We ran DFT-PBEsol on LiSnNO (Pmmn) (on the lattice of LiTiNO) (remark: doubtful) and found that its direction-averaged hole mass m$_{h}$ (harmonic mean) is 1.019 m_e.
When Zn$_{8}$S$_{6}$TeSe (Pm, no. 6) is calculated with DFT-r2SCAN, the direction-averaged hole mass m$_{h}$ (harmonic mean) is 0.455 m_e and the 50th-percentile optical transition energy is 6.371 eV.
When Al2S3 (I41md) is calculated with TASK, the direction-averaged hole mass m$_{h}$ (harmonic mean) is 0.922 m_e.
We ran DFT-PBEsol on Ba$_{2}$Bi$_{2}$O$_{7}$ (C2/m, no. 12) (remark: doubtful) and found that its direction-averaged hole mass m$_{h}$ (harmonic mean) is 2.344 m_e.
When MgCN$_{2}$ (R$\bar{3}$m, no. 166) (uniaxial strain ∥ [0001]: -1%) is calculated with r2SCAN+rVV10, the direction-averaged hole mass m$_{h}$ (harmonic mean) is 1.140 m_e, the strain-induced change in total energy is 1.335 meV/atom and the axial stress under uniaxial loading (tensile positive) is -3.799 GPa.
We ran DFT-r2SCAN on AgC$_{2}$N$_{3}$ (Cmcm, no. 63) (remark: doubtful) and found that its direction-averaged hole mass m$_{h}$ (harmonic mean) is 1.114 m_e.
We ran DFT-r2SCAN on cubic CaSiO$_{3}$ perovskite (Pm$\bar{3}$m, no. 221) (at p = 3 GPa) and found that its direction-averaged hole mass m$_{h}$ (harmonic mean) is 0.878 m_e.
We ran r2SCAN+D3(BJ) on PNO2F6 (C2/m) (remark: doubtful) and found that its direction-averaged hole mass m$_{h}$ (harmonic mean) is 8.940 m_e.
We ran DFT (LDA) on Zn$_{3}$InAlSe$_{6}$ (R3, no. 146) (biaxially strained by +3% in the (0001) plane) and found that its direction-averaged hole mass m$_{h}$ (harmonic mean) is 0.394 m_e.
When YGaBr$_{6}$ (Fm$\bar{3}$m, no. 225) is calculated with DFT-r2SCAN (remark: doubtful), the direction-averaged hole mass m$_{h}$ (harmonic mean) is 1.212 m_e.
We ran HISS on LiLa$_{2}$FeO$_{6}$ (R$\bar{3}$, no. 148) (uniaxial strain ∥ [0001]: -1.5%) (remark: not the ground state) and found that its direction-averaged hole mass m$_{h}$ (harmonic mean) is 1.371 m_e and its maximum local spin moment is 2.811 μ_B.
When BaP$_{2}$O$_{4}$H$_{4}$ (Ccce, no. 68) (uniaxial strain ∥ [001]: +1%) is calculated with BLYP+D3(BJ) (remark: doubtful: it relaxed to a cell whose proportions differ from the given one's by over 8%), the direction-averaged hole mass m$_{h}$ (harmonic mean) is 1.361 m_e, the strain-induced change in total energy is 0.371 meV/atom and the axial stress under uniaxial loading (tensile positive) is 0.577 GPa.
When MgTiO3 (P4mm) is calculated with MS2 (remark: doubtful), the direction-averaged hole mass m$_{h}$ (harmonic mean) is 1.799 m_e.
When C$_{5}$FeO$_{5}$ (C2/c, no. 15) (at p = 6 GPa) is calculated with mBJ (remark: doubtful), the direction-averaged hole mass m$_{h}$ (harmonic mean) is 7.779 m_e.
We ran DFT-PBEsol on Ga$_{8}$AsP$_{3}$Sb$_{4}$ (C2, no. 5) (using the Al$_{8}$AsP$_{3}$Sb$_{4}$ cell parameters) and found that its direction-averaged hole mass m$_{h}$ (harmonic mean) is 0.079 m_e.
We ran rVV10 on C$_{8}$H$_{12}$S$_{4}$ (P$\bar{1}$, no. 2) (remark: doubtful) and found that its direction-averaged hole mass m$_{h}$ (harmonic mean) is 1.995 m_e.
We ran DFT-PBEsol on CaBi$_{2}$TiO$_{6}$ (R3, no. 146) (remark: doubtful) and found that its direction-averaged hole mass m$_{h}$ (harmonic mean) is 2.207 m_e.
We ran MS2 on SnZnSi$_{2}$O$_{6}$ (R3, no. 146) and found that its direction-averaged hole mass m$_{h}$ (harmonic mean) is 0.963 m_e.
When BiIn$_{2}$FeO$_{6}$ (R3, no. 146) is calculated with DFT-PBEsol (remark: not the ground state; doubtful), the direction-averaged hole mass m$_{h}$ (harmonic mean) is 2.165 m_e.
We ran DFT-PBEsol on Na2CN2 (C2/m) (-1% biaxial strain in the (001) plane) and found that its direction-averaged hole mass m$_{h}$ (harmonic mean) is 2.250 m_e, its strain-induced change in total energy is 0.793 meV/atom and its mean biaxial stress (tension positive) is -0.894 GPa.
When S (P21/c) is calculated with rev-vdW-DF2 (remark: doubtful), the direction-averaged hole mass m$_{h}$ (harmonic mean) is 1.604 m_e.
When B$_{4}$N$_{3}$P (Amm2, no. 38) is calculated with DFT-PBEsol (remark: doubtful: the gap is so narrow that the bands may be inverted), the direction-averaged hole mass m$_{h}$ (harmonic mean) is 0.250 m_e.
When Au$_{2}$TiF$_{6}$ (P$\bar{3}$1m, no. 162) is calculated with rMS-RPBEl (remark: doubtful), the direction-averaged hole mass m$_{h}$ (harmonic mean) is 3.168 m_e.
We ran PBEsol+D3(BJ) on SrAgTeCl (P4/nmm, no. 129) and found that its direction-averaged hole mass m$_{h}$ (harmonic mean) is 0.463 m_e.
We ran r2SCAN+D3(BJ) on CaBi2S4 (R-3m) and found that its direction-averaged hole mass m$_{h}$ (harmonic mean) is 0.852 m_e, its Voigt–Reuss–Hill shear modulus is 23.76 GPa, its Hill Young's modulus E$_{H}$ is 59.22 GPa, its elastic stiffness c11 is 98.28 GPa and its elastic stiffness c12 is 27.83 GPa.
We ran DFT (LDA) on C$_{6}$H$_{2}$B$_{2}$Cl$_{2}$Se$_{4}$ (P$\bar{1}$, no. 2) (under biaxial strain of -3% in the (001) plane, other dimensions fixed) (remark: doubtful) and found that its direction-averaged hole mass m$_{h}$ (harmonic mean) is 2.203 m_e.
We ran DFT-PBEsol on Hg$_{2}$Mg$_{3}$S$_{4}$Se (R3m, no. 160) (using the Pb$_{2}$Mg$_{3}$S$_{4}$Se cell parameters) (remark: doubtful: the gap is so narrow that the bands may be inverted) and found that its direction-averaged hole mass m$_{h}$ (harmonic mean) is 0.172 m_e.
We ran GFN1-xTB (tight binding) on B$_{2}$PAs (R3m, no. 160) (under biaxial strain of +2.4% in the (10$\bar{1}$0) plane, other dimensions fixed) and found that its direction-averaged hole mass m$_{h}$ (harmonic mean) is 0.225 m_e, its strain-induced change in total energy is 17.46 meV/atom and its mean biaxial stress (tension positive) is 8.799 GPa.
We ran DFT-r2SCAN on BeHg3S4 (P-43m) and found that its direction-averaged hole mass m$_{h}$ (harmonic mean) is 0.883 m_e and its 50th-percentile optical transition energy is 4.678 eV.
We ran DFT-r2SCAN on YbH$_{4}$P$_{2}$ (I4$_{1}$/amd, no. 141) (remark: 4f levels left out) and found that its direction-averaged hole mass m$_{h}$ (harmonic mean) is 0.656 m_e.
When NaAlSe$_{2}$ (I$\bar{4}$2d, no. 122) (+1.6% strain along [110], no Poisson relaxation) is calculated with DFT-r2SCAN, the direction-averaged hole mass m$_{h}$ (harmonic mean) is 0.644 m_e, the strain-induced change in total energy is 1.045 meV/atom and the axial stress under uniaxial loading (tensile positive) is 0.801 GPa.
We ran WC on Cs2MgSnS4 (I-42m) and found that its direction-averaged hole mass m$_{h}$ (harmonic mean) is 0.739 m_e.